DFT results

* C (space group Fd-3m), Al on C's site next to a vacancy of C, in its lowest form at each charge: r2SCAN relaxation volume ΔV_rel of the 0 charge state 4.7 Å3, lowest (most negative or least positive) strain derivative of the formation energy among defect orientations, (001) biaxial tension, q = 0 -283 meV/%, upper bound over defect orientations of the formation energy change per unit tensile biaxial strain in the (001) plane, defect charge 0 -216 meV/%, dE_f/dε for uniaxial stress ∥ [110] (ε > 0 in tension, q = 0, min. over orientations) -262 meV/%, highest slope of formation energy vs. tensile strain among defect orientations, uniaxial stress along [110], charge 0 -7 meV/%
* amorphous SiO2 with 4.1×10¹⁴ OH/cm², reaction C4H12NSi* + NH3 → C4H14N2Si + H* at a full inhibitor layer of bis(dimethylamino)dimethylsilane (bound by SiMe2(NMe2)2 + H* → SiC4H12N* + C2H7N; 2.1 per nm²), supercell area of 1.45 nm²: HSE06-D3(BJ)//r2SCAN+rVV10 (remark: r2SCAN+rVV10 missed its lab check on layers' densities and losses; one patch of a glass that a learned potential made; the slab has a lower form) surface reaction barrier starting from the adsorbed state 1.10 eV, apparent activation energy relative to the separated reactants 0.78 eV, final-state energy with products adsorbed, relative to reactants at infinite separation 0.15 eV, overall reaction energy, separated reactants to separated products 1.28 eV, gaseous product desorption energy 1.13 eV
* bare Ru(0001), RuO4 adsorbed, 1.01 nm² cell: transition-state theory on rev-vdW-DF2//r2SCAN+rVV10 (remark: this method missed its lab check on desorption; a lower, reacted state exists) E_a(molecular desorption, 250 °C) in the Arrhenius rate law 4.02 eV, log10 k_des (k_des in s⁻¹) for desorption of the intact molecule at 150 °C -31.1, log10 k_des (k_des in s⁻¹) for desorption of the intact molecule at 250 °C -21.9, log10 k_des (k_des in s⁻¹) for desorption of the intact molecule at 350 °C -15.7, log10 k_des (k_des in s⁻¹) for desorption of the intact molecule at 450 °C -11.3
* copper interstitial in amorphous Al3O3N, most stable site in each amorphous cell, cell-averaged: DD-PBE0 on r2SCAN geometries (remark: not checked against measurements; a learned potential made the glass; charge or spin leaves the guest in some cells) (2+/1+) thermodynamic transition level above the valence band edge 1.98 eV
* low-density amorphous InGaZnO4 (4.75 g/cm³), Ga atom (bonded to 4 O; 3.95 Å from the defect) at an O vacancy (charge +2; the missing O was bonded to 2 In, 1 Ga and 1 Zn; nearest metals Ga at 2.1 Å, In at 2.2 Å, In at 2.7 Å, Zn at 2.9 Å and Ga at 3.1 Å): r2SCAN (remark: such values missed their lab check; a learned potential made the glass; includes a lasting rearrangement of the glass) ⁷¹Ga quadrupolar coupling constant C_Q -18.2 MHz, electric-field-gradient (EFG) asymmetry η 0.43
* N adatom on free-standing monolayer 2H-WS2: HSE06 (remark: the same atoms are lower as another defect; not checked against measurements) neutral defect formation energy referenced to N2 gas 4.25 eV
* c-[CH2CH2CH2CH2CH2] adsorbed on CoSi2(111) with Si termination: optB88-vdW//rev-vdW-DF2 (remark: the same calculation in rev-vdW-DF2 missed its lab check) adsorption energy E_ads (negative = bound) -0.49 eV, ΔE_f [CH4(g)/H2(g) reference] 2.98 eV
* clean (010) face of orthorhombic NiSi (Pnma, shortest axis b), surface Si atom (bonded to H, 4 Ni and Si; 0.2 Å above the adsorbate-free surface's top heavy atom) beside reacted EtSH (split into C2H5S (on Si) and H (on Si)), surface coverage 0.89 nm⁻²: RPBE ΔSCF on r2SCAN+rVV10 geometries (remark: its lab check passed, but had no case like this; the thin slab distorts; the surface is metastable, as it has a lower form; other products may be lower) Si 2p3/2 binding energy (referenced to the Fermi level, calibrated to one measured line) 99.24 eV, Si 2p3/2 core-level shift with respect to the substrate line -0.43 eV
* Zn(C2H5)* + H* → Zn* + C2H6* on the Ni(111) surface: harmonic transition-state theory on optB88-vdW//rev-vdW-DF2 (remark: the same calculation in rev-vdW-DF2 missed its lab check on barriers) log10 of the forward reaction rate per site in s⁻¹ at unit coverages and 200 °C -1.9, log10 of the forward reaction rate per site in s⁻¹ at unit coverages and 300 °C 0.7, log10 of the forward reaction rate per site in s⁻¹ at unit coverages and 400 °C 2.6, log10 of the site-normalized backward rate constant in s⁻¹ at unit coverages, 300 °C -0.5
* gas-phase dissociative electron attachment e⁻ + Sn(tBu) → Sn + tBu⁻: B2GP-PLYP-D3(BJ)//ωB97X-D3(BJ) (remark: not checked against measurements; an atom's spin-orbit lowering may be too small) 0 K thermochemical threshold energy 1.97 eV
* H_i defect in amorphous In-Ga-Zn oxide, cation ratio In:Ga:Zn = 2:2:1, realization no. 2 of the 168-atom cell: HISS + transition-state theory with r2SCAN prefactors (remark: a learned potential made the glass; the activation energy is too high, to judge by measurements) log10 of the defect diffusivity in cm²/s, charge +1, 100 °C -24.1, log10 of the defect diffusivity in cm²/s, charge +1, 200 °C -19.0, log10 of the defect diffusivity in cm²/s, charge +1, 300 °C -15.7, log10 of the defect diffusivity in cm²/s, charge +1, 400 °C -13.4
* GaP (space group F-43m), Sc on Ga's site at the antiphase boundary on (110), after sliding sideways from the ideal structure, charge 0, relative to its site in the bulk: PBEsol on rescaled r2SCAN geometries (VASP) (remark: not checked against measurements; the reference site may not be converged) site energy at 0.9 Å from the fault center with 3 P and 1 Ga neighbors 0.719 eV, segregation energy at a site with 4 phosphorus neighbours, 2.9 Å from the fault centre -0.166 eV
* amorphous In-Ga-Zn oxide (In:Ga:Zn = 4:2:3), Zn atom (bonded to 4 O; 3.42 Å from the defect) at interstitial H (charge -1; as H on metal; nearest metals In at 1.8 Å, Zn at 2.3 Å, In at 2.8 Å, Zn at 3.0 Å and Zn at 3.1 Å): r2SCAN (remark: such values missed their lab check; a learned potential made the glass; usually not the lowest form at this charge) ⁶⁷Zn quadrupole coupling constant (C_Q) 27.9 MHz, electric-field-gradient (EFG) asymmetry η 0.27
* rebonded SB-stepped Si(001)-2×1 surface (otherwise bare), reaction SiH2Cl* → SiH2* + Cl* (decomposition of an adsorbed fragment; the group's Cl moves to a surface Si atom that is three or more bonds from its site, and its Si atom bonds to a surface Si atom that is bonded to its site) at two neighbouring rebonded atoms at a step's foot (Si-SiH2Cl and Si-Cl), surface supercell of 4.73 nm²: RPBE//r2SCAN+rVV10 (remark: r2SCAN+rVV10 missed its lab check on barriers; a bare dimer is flat rather than buckled in some state; its electronic state is in doubt; the steps were kept buckled, though a level form with spins is lower in some methods) activation energy E_a 1.10 eV, activation energy of the reverse reaction 1.26 eV
* reaction Al(N(CH3)2)3Cl* → Al(N(CH3)2)2Cl* + N(CH3)2* on Al-terminated θ-CuAl2(001): rev-vdW-DF2 transition-state Al–N bond length for the bond being broken 2.91 Å, magnitude of the imaginary frequency at the transition state in the rigid-slab approximation 31 cm^-1, net Bader charge of the adsorbate at the transition state -1.62 e, ZPE correction to the forward barrier -0.05 eV
* RuAl (space group Pm-3m), Rh on Al's site: PBEsol + defect scattering theory (remark: not checked against measurements) dρ_0/dc (c → 0) 7.17 μΩ cm per at.%
* neutral Ge–Si bond hydrolysis in GeH(SiH3)F–SiH3 (SiGe cluster model) in water, in neat water with 3 additional explicit waters, associative route: LC-ωPBE-D3(BJ)/SMD//B3LYP-D4 (remark: this method missed its lab check) ΔG(separated reactants → reactant complex) at 25 °C 18.7 kJ/mol, Gibbs energy change from the separated reactants to the first intermediate (adduct) at 25 °C 14.5 kJ/mol, G_rel of transition state 2 (H transfer and Ge–Si bond rupture, 25 °C, zero at the isolated reactants) 169.2 kJ/mol, relative Gibbs energy ΔG of INT2 (bond cleaved, incoming group bound to the central atom, 25 °C, separated reactants as zero) 169.7 kJ/mol, relative free energy of TS3 (2 H transfers, 25 °C, isolated reactants = 0) 165.4 kJ/mol, free energy of the product complex with respect to the isolated reactants at 25 °C -0.5 kJ/mol
* RuH(CO)3⁺ formation via neutral loss of CO from RuH(CO)4⁺ in the gas phase: ωB97M-V//ωB97X-D3(BJ) (remark: not checked against measurements; far from the other functionals) E_diss at 0 K 1.69 eV
* p(2×2) asymmetric-dimer reconstruction of clean Ge(100), O atom (bonded to C, and to Ge of the surface) of intact adsorbed acetic acid, surface coverage 0.78 nm⁻²: r2SCAN+rVV10 bonded O–C distance 1.24 Å, adsorbate–surface O–Ge bond length 2.04 Å, z − z(top heavy atom of the adsorbate-free surface) 1.1 Å
* an isolated pair of neutral Y and Xe atoms, lowest electronic state found, spin-unrestricted: scalar-relativistic CCSD(T) (remark: unlike r2SCAN's) number of unpaired electrons (n_α − n_β) at r = 1.5 Å 1
* CH2CHCCH(ads) on Mo(110): detailed balance with unit sticking on r2SCAN+rVV10//rev-vdW-DF2 (remark: the same calculation in rev-vdW-DF2 missed its lab check on binding energies) log10(k_des/s⁻¹) at 200 °C -37.8, log10(k_des/s⁻¹) at 300 °C -27.9, log10(k_des/s⁻¹) at 400 °C -20.9
* SiClF adspecies on the Si termination of NbSi2(10-12): rev-vdW-DF2 adsorbate net charge from Bader charge analysis -0.18 e, ΔΦ upon adsorption (1 adsorbate per 1.53 nm²) 0.13 eV, highest harmonic vibrational frequency of the adsorbate 823 cm^-1
* gas-phase dissociative electron attachment e⁻ + StBu → (CH3)2CS + CH3⁻, parent molecule: tert-butanethiyl radical: PBE0-D3(BJ)//ωB97X-D3(BJ) (remark: not checked against measurements) 0 K thermochemical threshold energy 1.48 eV
* gas-phase dissociation tBuCl → CH3CClCH3 + CH3, parent molecule: tert-butyl chloride: ωB97M-V//ωB97X-D3(BJ) (remark: not checked against measurements) D_0 3.69 eV
* wurtzite GaN with Gd on 8.33% of the cation sites, stress-free, one quasi-random Ga44Gd4N48 cell: r2SCAN+rVV10 average QTAIM atomic charge of Ga 1.65 e, average QTAIM atomic charge of Gd 1.90 e, average QTAIM atomic charge of N -1.67 e
* amorphous indium gallium zinc oxide with an atomic ratio of In:Ga:Zn = 4:1:1, O atom (bonded to 2 In and 2 Zn; 2.26 Å from the defect) at interstitial H (charge -1; as a hydroxyl; nearest metals Ga at 2.5 Å, Zn at 2.7 Å, In at 2.7 Å, Zn at 3.1 Å and In at 3.2 Å): HSE06 on r2SCAN geometries (remark: such values missed their lab check; a learned potential made the glass; it may ionize in a larger cell; metals trap two of the electrons, and in HSE06 such forms are almost never as stable as charge +1) C_Q(¹⁷O) -1.79 MHz
* antipolar Pbca phase of Hf0.5Zr0.5O2 with 12.5% of the cations replaced by Gd, another 6.25% by Ge and 3.12% of the O atoms removed for charge compensation, cell and ions relaxed to zero stress, single Hf13Zr13Gd4Ge2O62 SQS cell: r2SCAN+rVV10 (remark: not checked against measurements) ΔE vs. Pca2_1 3.1 meV per formula unit
* reaction ScCl3(C2H4)(g) → ScCl3(g) + C2H4(g): ωB97M-V//ωB97X-D3(BJ) (remark: not checked against measurements) D_0 0.83 eV
* sodium interstitial in amorphous Ta50C25N25, largest interstitial voids as initial sites, relaxed, arithmetic mean over sites: r2SCAN (remark: this method missed its lab check; a learned potential made the glass; some hops end in hardly any well; the glass settled further at some sites; other atoms move most in some hops; single hops understate the barrier to diffusion) minimum single-hop barrier 1.80 eV, E_sol at the TS of the minimum-barrier hop (vs. bulk Na) 3.08 eV
* O-covered TiN(111) (1 ML O in the sites the next N layer would occupy), 1/3 of the O carrying H, reaction OH* + aniline → NHPh* + H2O, supercell area of 0.93 nm²: optB88-vdW//r2SCAN+rVV10 (remark: not checked against measurements) final-state energy with products adsorbed, relative to reactants at infinite separation 0.51 eV, overall reaction energy, separated reactants to separated products 1.18 eV, gaseous product desorption energy 0.67 eV
* *SiH3Cl → *SiH3 + *Cl on Mo5Si3(110) (Si-terminated): r2SCAN+rVV10//rev-vdW-DF2 (remark: the same calculation in rev-vdW-DF2 missed its lab check; a lower path, on which other bonds change too, may exist; it probably has a faster way to split) energy barrier for the surface reaction from the adsorbed initial state 1.14 eV, energy of the activated complex relative to the reactant in the gas phase -0.30 eV
* amorphous Ga2O3, O atom (bonded to 3 Ga; 2.61 Å from the defect) at interstitial H (charge +1; as a hydroxyl; nearest metals Ga at 2.3 Å, Ga at 2.6 Å, Ga at 2.7 Å, Ga at 2.8 Å and Ga at 2.9 Å): r2SCAN (remark: not checked against measurements; a learned potential made the glass; includes a lasting rearrangement of the glass; without the cell's charged background, about 0.2 eV higher per unit of positive charge; with the core hole its sign may differ) O 1s BE shift (initial state only) vs. mean O BE of the defect-free film -0.08 eV, O 1s BE shift (initial state only, same atom, defective minus pristine) -0.06 eV